Simulation summary

compound	case	functional	remark	activation barrier for moving 10 Å from the ground-state site [eV]
extra Na atom in organosilicate glass (SiCOH) with CH₂ as a quarter of its bridges	net charge +1, mean of the cells	HSE06 on r2SCAN geometries	not checked against measurements; the glass is a bond-switching model	0.68